First-principles data

Task: estimate the HSE06 hybrid DFT result for the (110) surface of AgAlO2 (I-42d) (7.0 Å film).
Answer: EA 3.87 eV